At the r2SCAN on r2SCAN+rVV10 geometries level, a surface Mo atom (bonded to O and 10 Mo, and to N of the adsorbate; 1.1 Å below the adsorbate-free surface's top heavy atom; Mo-O 2.03 Å, Mo-Mo 2.64 to 3.18 Å, Mo-adsorbate N 2.00 Å) beside intact adsorbed NO on Mo(110) slab with a p(2×1) array of O adatoms in threefold-coordinated hollows (½ monolayer) (at a coverage of 0.89/nm²) (remark: a bond of the surface opens) shows a Bader charge of Mo (ground state) of 0.67 e and a Bader charge of Mo (with the core hole, counting its charge) of 0.19 e.